Calculated properties

When ordered W0.5Mo0.5Si (space group P2_1/m, No. 11) is calculated with r²SCAN, the formation energy is -0.21 eV atom⁻¹. We ran LDA on FePt2 (space group Immm, No. 71) and found that its net spin moment is 1.14 μ_B/atom.